{"compound": "a single Ru adatom on Cu(111) with Al in a quarter of its top layer", "method": "transition-state theory on PBEsol with r2SCAN+rVV10's prefactor", "remark": "not checked against measurements; functionals disagree on its spin; the added element's arrangement is assumed; only a scale, as the barrier is under 3 kT", "single-path hopping rate in the most favourable direction at 400 °C [s⁻¹]": 1.5e+11}
{"compound": "Rh/Rh(1 ML)/Ir(111) with the overlayer pseudomorphic, single adatom", "method": "transition-state theory on PBEsol with r2SCAN+rVV10's prefactor", "remark": "not checked against measurements; functionals disagree on its spin; the added element's arrangement is assumed; only a scale, as the barrier is under 3 kT", "single-path hopping rate in the most favourable direction at 400 °C [s⁻¹]": 1.3e+11}
{"compound": "a single Rh adatom on bare WC(0001), ending in W", "method": "transition-state theory on r2SCAN+rVV10", "remark": "this method missed its lab check on barriers", "single-path hopping rate in the most favourable direction at 25 °C [s⁻¹]": 26, "single-path hopping rate in the most favourable direction at 100 °C [s⁻¹]": 4700, "single-path hopping rate in the most favourable direction at 250 °C [s⁻¹]": 1.8e+06, "single-path hopping rate in the most favourable direction at 400 °C [s⁻¹]": 4.8e+07}
{"compound": "Mo/Ta(110) (single adatom, 1.5% biaxial tensile strain)", "method": "transition-state theory on r2SCAN+rVV10", "remark": "not checked against measurements", "single-path hopping rate in the most favourable direction at 25 °C [s⁻¹]": 12, "single-path hopping rate in the most favourable direction at 100 °C [s⁻¹]": 2300, "single-path hopping rate in the most favourable direction at 250 °C [s⁻¹]": 930000, "single-path hopping rate in the most favourable direction at 400 °C [s⁻¹]": 2.6e+07}